3C-SiC, B on the Si site (B_{Si}), on 1 of 16 sublattice sites; r2SCAN meta-GGA; substitutional energy: 2.6 eV
Co2C (Pnnm); DFT-LDA; density of electronic states g(E) within roughly 0.2 eV on either side of the Fermi level: 0.821 states/eV per atom
SnGe₂O₆ (C2); DFT (PBEsol); ΔHf: -1.6 eV per atom
BaSrZrTiO6 (Pmmm); rigid-ion Morse (force field); V/N: 13 Å³/atom
ZnMgGe₂O₆ (R3); DFT-LDA; ΔHf: -2.1 eV per atom
SiSn (Cm), (010) surface, 6.3 Å film, hydrogen-capped; r2SCAN meta-GGA; surface formation energy with respect to the bulk and H₂ molecules: 0.233 J m⁻²
ZrHf₃O₈ (P4̄2m), neutral Zr vacancy (V_{Zr}), 48-atom simulation cell, with respect to the elemental phases; r2SCAN meta-GGA; energy of formation: 14.7 eV
Si₃C₂Ge (P2₁), P on the Ge site (P_{Ge}), on 1 of 4 sublattice sites; DFT-LDA (remark: doubtful: it includes the strain energy of another functional's geometry); substitutional energy: -0.6 eV
Li₂HCl (R3̄m), (112̄0) slab, film thickness 8.3 Å; DFT (PBE) (remark: doubtful: it includes the strain energy of another functional's geometry); E_surf: 0.3 J m⁻²
Cu₅W (P6₃22), (101̄0) slab, film thickness 7.8 Å; DFT (PBE); E_surf: 2.0 J m⁻²
NaTl-type CdLi (Fd3̄m), (111) slab, film thickness 11.5 Å; rSCAN; density of electronic states g(E) within roughly 0.2 eV on either side of the Fermi level: 0.427 states/eV per atom
CdZnO₂, (110)-oriented film, ~9 Å slab cut parallel to {100} of the cubic parent structure, with Ca occupying the outermost Cd sites; DFT (PBE); average nearest-neighbour interatomic distance: 2.185 angstrom; separation of the outermost nuclei along the surface normal: 7.046 angstrom; substituent–host nearest-neighbor distance in the film: 2.302 angstrom